At the LDA (VWN) level, orthorhombic Hf-Nb-Cr-In compound Hf6NbCr2In3 in Cmmm, no. 65 (remark: doubtful: it includes the strain energy of another functional's geometry) shows a ΔH_mix relative to Hf2CrIn (P4/mmm) and Hf2NbIn (P4/mmm) of 18.05 meV per atom. At the LDA (VWN) level, orthorhombic Hf-Nb-Cr-In compound Hf6Nb2CrIn3 in Cmmm, no. 65 (remark: doubtful: it includes the strain energy of another functional's geometry) shows a ΔH_mix relative to Hf2CrIn (P4/mmm) and Hf2NbIn (P4/mmm) of 16.16 meV per atom.